| crystal | symmetry | case | theory | remark | result |
|---|---|---|---|---|---|
| α-Al2O3 (0001) (hydroxylated, bridging OH: 15.3 nm⁻²) | - | surface O atom (bonded to H and 2 Al, and to Al of the adsorbate; donating 2 H bonds to O; 0.1 Å below the adsorbate-free surface's top heavy atom; one of 2 alike) beside the adsorbed product of the step O-AlH2(NEtMe2)* + H2O → O-AlH(OH)(NEtMe2)* + H2 (earlier: AlH3(NEtMe2) binds at O-H and loses H as H2), coverage 0.73 per nm² | PBEsol ΔSCF on r2SCAN+rVV10 geometries | its lab check passed, but had no case like this; the product may have lower forms | binding energy E_b of the oxygen 1s level with respect to the vacuum level of the surface without adsorbates (calibrated to one measured line) 535.85 eV; O 1s CLS relative to the substrate component 1.51 eV |
| nitrogen in-diffusion at W(100) | - | 1.2 N atoms/nm², from its most stable site up to 2.15 Å deep to that 2.15 to 4.3 Å deep | rev-vdW-DF2 | this method missed its lab check | effective barrier for the overall process, ZPE not included 1.40 eV; change in the energy barrier on including zero-point energy -0.02 eV; pre-exp. factor (300 °C) 6.6e+12 s⁻¹ |
| Pca2₁ HfO2 with La on 6.25% and Nb on 6.25% of the cation sites | - | (001) film at -2% biaxial strain, one quasi-random Hf28La2Nb2O64 cell, uniform polarization reversal through the tetragonal structure | r2SCAN+rVV10 | not checked against measurements | energy barrier for polarization reversal 56.5 meV per formula unit; energy of the switched state referenced to the as-built state, dopants staying on the same sites -6.8 meV per formula unit; ½ΔP on switching, c-axis component 58.0 μC cm⁻² |
| 2D GeS (monolayer, SnS prototype) | - | at +2% biaxial strain, in a form that is relaxed from a start with the two planes slid opposite ways, and the metals close together between the chalcogens, on the polar form's lattice | r2SCAN+rVV10 | not checked against measurements | E_tot w.r.t. the polar form 35.02 meV per 4-atom cell |
| hexagonal Co (cobalt) | P63/mmc, hexagonal | freestanding [0001]-oriented nanowire, 1.34 nm in diameter,, 54 atoms per repeat, 300 K, current along the wire | r2SCAN on rescaled PBEsol geometries | not checked against measurements; a lower magnetic state may have been missed; the k-mesh may miscount a channel | Sharvin conductance at a Fermi-level offset of -0.2 eV 17.8 G₀; Sharvin conductance at a Fermi-level offset of -0.1 eV 17.5 G₀; Sharvin conductance at a Fermi-level offset of +0.1 eV 20.0 G₀; Sharvin conductance at a Fermi-level offset of +0.2 eV 20.9 G₀ |
| SiHBr3 + AlH3 → SiH2Br2 + AlH2Br (gas-phase ligand exchange) | - | - | r2SCAN-D4//ωB97X-D3(BJ) | not checked against measurements | enthalpy of reaction at 298 K -78.2 kJ mol⁻¹ |
| GeO2 film on the Ge(001) substrate | - | O atom (bonded to 2 Ge at 1.77 to 1.83 Å with an angle of 134°; 2.8 Å from the defect's centre; 4.8 Å into the amorphous GeO2 from the interface) at an O vacancy (charge 0; 3.5 Å into the amorphous GeO2 from the interface) in a stack | r2SCAN ΔSCF on HSE06 geometries | atoms' shifts narrowly missed their lab check; one small model of the interface; a final state kept from drawing electrons into an empty level | core-level shift (CLS) of O 1s from its mean binding energy inside the pristine (defect-free) amorphous GeO2 -0.15 eV |
| 4H-silicon carbide | - | substitutional Ga on the Si site adjacent to substitutional O on the C site, 4H polytype, charge +1, on the Si site with 4 C at 1.89 to 1.90 Å and the C site with 4 Si at 1.88 to 1.90 Å, atom: O with 3 Si at 1.91 Å and 1 Ga at 2.30 Å, part of the defect | HSE06 ΔSCF on r2SCAN geometries | such values missed their lab check | O 1s BE shift referenced to the oxygen-on-carbon defect with charge +2 -0.54 eV |
| AlN (P63mc) with Ga on 2.78% of the Al sites (1.3×10²¹ cm⁻³) | - | periodic array of neutral dopants, at the undoped r2SCAN lattice, no spin-orbit coupling | r2SCAN | the same calculation in HSE06 missed its lab check | calculated E_g(doped) − E_g(undoped), taken between host-like band edges -0.079 eV |
| cubic Al (aluminum) | Fm-3m, cubic | atomic chlorine adsorbed on the (111) surface, unreconstructed, with the B step (close-packed, with a triangular microfacet), on the vicinal (332) surface with terraces 13.1 Å wide, one Cl per 8.5 Å of step | RPBE on rescaled PBEsol geometries | the same calculation in r2SCAN+rVV10 missed its lab check | step binding energy (most stable step site vs. most stable terrace site, positive if the step is favored) 0.36 eV; ΔE_step per unit step length (Cl, terrace → step) -42 meV/Å; log₁₀(θ_step/θ_terrace) for the most favorable step and terrace sites in the dilute Boltzmann limit at 25 °C 6.1; log₁₀(θ_step/θ_terrace) for the most favorable step and terrace sites in the dilute Boltzmann limit at 200 °C 3.8; log₁₀(θ_step/θ_terrace) for the most favorable step and terrace sites in the dilute Boltzmann limit at 400 °C 2.7 |
| second transition state in the aqueous cleavage of the Ti-N bond of Ti(OOH)(OH)2-NHTi(OH)3 (a cluster model of titanium nitride in peroxide) by HF with H3O⁺ | - | 3 further explicit waters, etchant at 1 mol/L, its parts already together, a path on which the metal first binds the new group; at this point: Ti-N breaks | B3LYP-D4/C-PCM | - | Ti-N bond distance (bond to the leaving group) 2.953 Å; modulus of the imaginary frequency ω_i 67 cm^-1 |
| amorphous Si2N2O surface with 1.7 NH2/nm², 3.4 OH/nm² and 3.4 NH/nm² | - | etch step (*NH)2(*O)SiF + H2O(g) → (*NH)2SiF(OH) + *OH (H2O breaking the Si-O back bond), at the Si that starts bonded to F at 1.59, O at 1.64, N at 1.69 and N at 1.71 Å, whose 1.64 Å bond breaks, 1.18 nm² cell | transition-state theory on rev-vdW-DF2//r2SCAN+rVV10 | r2SCAN+rVV10 missed its lab check on barriers; a lower path may exist; its edge-sharing tetrahedra may be unusually reactive; one patch of a glass that a learned potential made; one site of one small amorphous model; the surface is metastable, as it has a lower form | base-10 logarithm of the reaction rate in s⁻¹ per unoccupied site, starting from the gaseous reactant at 1 Torr and 25 °C -19.4; base-10 logarithm of the reaction rate in s⁻¹ per unoccupied site, starting from the gaseous reactant at 1 Torr and 250 °C -10.2; base-10 logarithm of the reaction rate in s⁻¹ per unoccupied site, starting from the gaseous reactant at 1 Torr and 600 °C -5.1; log10 k (k in s⁻¹, reaction from the adsorbed state, 25 °C) -15.8; log10 k (k in s⁻¹, reaction from the adsorbed state, 250 °C) -3.6; log10 k (k in s⁻¹, reaction from the adsorbed state, 600 °C) 3.0 |
| amorphous SiO2 surface carrying 4.1 × 10¹⁴ OH/cm² | - | band of the wag of CH2 bonded to C and N (one mode per cell) at the reacting site after the step (O)2Hf(NEtMe)2* + H2O → (O)2Hf(NEtMe)(OH)* + HNEtMe (earlier: Hf(NEtMe)4 binds at O-H and loses NEtMe as HNEtMe, then the grafted group loses NEtMe as HNEtMe to another O-H), 1.5 nm² cell | r2SCAN+rVV10 | not checked against measurements; one small patch, and a learned potential made the glass; the product may have lower forms | integrated IR absorption intensity per cell, polarised along the surface normal 0.0 km/mol |
| m-hafnium oxide | - | substitutional W on the Hf site adjacent to a vacant O site, on the O site with 3 Hf neighbours at a mean 2.08 Å, net spin 1 μB at charge +3 and 2 μB at charge +2 | r2SCAN | the spin is unsure; the pair isn't bound at some charges; such values missed their lab check | reorganization energy in charge state +3, from the optimized geometry of charge state +2 0.97 eV; Huang–Rhys factor S for relaxation in charge state +3 from the geometry of charge state +2 23; effective vibrational energy ħΩ of the charge +3 state along the +3/+2 configuration coordinate 36 meV; reorganization energy in charge state +2, from the optimized geometry of charge state +3 0.96 eV; Huang–Rhys factor S for relaxation in charge state +2 from the geometry of charge state +3 22; effective vibrational energy ħΩ of the charge +2 state along the +3/+2 configuration coordinate 35 meV |
| cubic zinc sulfide | - | S on the Zn site, net spin 0 μB at charge 0 and 1 μB at charge -1 | HSE06 | one vibration describes it poorly; such values missed their lab check | Huang–Rhys factor S for relaxation in charge state 0 from the geometry of charge state -1 53; effective vibrational energy ħΩ of the charge 0 state along the 0/-1 configuration coordinate 17 meV; Huang–Rhys factor S for relaxation in charge state -1 from the geometry of charge state 0 76; effective vibrational energy ħΩ of the charge -1 state along the 0/-1 configuration coordinate 16 meV; luminescence band width at 0 K for capture of a hole by the defect with charge -1 0.25 eV |
| bare Si(111), with adatoms and rest atoms (2×2) | - | Cl atom (bonded to Hf, and to Si of the surface) of intact adsorbed HfCl4, coverage 0.65 per nm² | HSE06 ΔSCF on r2SCAN+rVV10 geometries | not checked against measurements; the real surface's full reconstruction is left out; partly dissociated, with a bond stretched by over 18%; at best metastable, as a reacted form is lower | Cl 2p3/2 core-level shift (CLS) from the line of Cl bound to Hf in gas-phase HfCl4 -2.03 eV |
| amorphous Ga-Zn oxide (Ga:Zn = 2:1) | - | Ga atom (bonded to 5 O; 3.56 Å from the defect) at an O vacancy (charge +2; the missing O was bonded to 2 Ga and 2 Zn; nearest metals Ga at 2.1 Å, Zn at 2.2 Å, Ga at 2.4 Å, Ga at 3.5 Å and Zn at 3.5 Å) | LAK on r2SCAN geometries | such values missed their lab check; a learned potential made the glass; includes a lasting rearrangement of the glass | ⁷¹Ga quadrupolar coupling constant C_Q -4.9 MHz |
| cubic CdSe (cadmium selenide) | F-43m, cubic | (100) surface, 18.4 Å slab, with a stepped cut in a cell of 6.13 × 6.13 Å, for the Se atom 0.14 Å below the outermost atom | r2SCAN | may depend on the slab's thickness | net Bader charge -0.68 e; shortest selenium-cadmium distance 2.45 Å |
| H-covered Al0.25Ga0.75N(0001) | - | band of the Ga-H stretch of GaH bonded to three N (2 modes per cell) at the reacting site before the step H* + H* → H2(g) (at two neighbouring top atoms (Ga-H and Ga-H); with H on three top atoms in four), 1.0 nm² cell | PBEsol | - | intensity-weighted band center in the harmonic approximation 1960 cm^-1 |
| Al(CH3CH(CH2)CH3)2(Cp)* → Al(CH3CH(CH2)CH3)2* + (Cp)* on the Al/Ru-terminated RuAl(110) surface | - | - | optB88-vdW//rev-vdW-DF2 | the same calculation in rev-vdW-DF2 missed its lab check; an adsorbate's ring lies on the surface, and has nearly left its metal | E_a from the adsorbed reactant 0.31 eV |
| defect complex V_O + 2 F near the heterointerface of an amorphous ZrO2 film on amorphous Al2O3 | - | 0.1 Å into the amorphous Al2O3 from interface 1 | HSE06 | one site in one model; a metastable level; the glass itself may hold the carrier; includes a wider rearrangement of the stack; its depth differs with its charge; this method missed its lab check | +1/0 trap level above the valence band edge of amorphous ZrO2 0.80 eV |
| rutile GeO2 | P42/mnm | Tc on Ge's site, charge +1, spin 1, about C2h symmetry, nucleus: O with 2 Ge at 1.88 to 1.92 Å and 1 Tc at 1.94 Å, 1.94 Å from the atom with the most spin, mean of 2 alike | r2SCAN on HSE06 geometries | the ground state is unsure | ¹⁷O NQCC 5.87 MHz; spin density integrated over the atom's Voronoi cell 0.099 electrons |
| bare (111)-oriented nickel surface | - | ordered monolayer of the carboxylic acid C12H24O3 (R-COOH → RCOO* + ½ H2, R = 11-hydroxyundecyl), 5.5 molecules per nm², 2 per cell | BEEF-vdW on rev-vdW-DF2 geometries | not checked against measurements; uncertain by about 0.2 μB | FM slab spin moment difference, coated minus uncoated 0.2 μB per molecule |
| SiBr2I2(ads) → SiBr2I(ads) + I(ads) on TiSi(210) (Si termination, b < c < a setting) | - | - | harmonic transition-state theory on rev-vdW-DF2 | this method missed its lab check on barriers; it probably has a faster way to split; no saddle, as the path falls straight to the products; further bonds break past the saddle | log₁₀(k_−1/s⁻¹), reverse step, per site with θ = 1 for each reacting adsorbate, T = 300 °C 4.3; log10 of the fraction of gas-phase collisions with the surface that lead to reaction at 300 °C 0.0 |